Computed values

compound & theory & nearest surface Si distance from adsorbate Ta [Å] & shortest Ta_ads–Ta_surf distance [Å] & intra-adsorbate Ta–F bond length [Å] \\
\hline
TaF* on Si-terminated TaSi2(10-12) & rev-vdW-DF2 & 2.55 & 3.16 & 1.89 \\